Computed values

According to r2SCAN+rVV10, TaV2Ga (space group P4/mmm) has a N(E) within ~0.4 eV of E_F of 0.782 states/eV per atom.